- half-Heusler BiPdYb, Pd$_{\mathrm{i}}^{0}$ defect, 24-atom cell, chemical potentials of the pure elements: SevenNet-l3i5 (machine-learned potential) ΔE$_f$ -0.62 eV
- Ni$_5$Pd [P$\bar{3}$m1, no. 164]: OFR2 (remark: doubtful: it includes the strain energy of another functional's geometry) formation enthalpy 0.06 eV/atom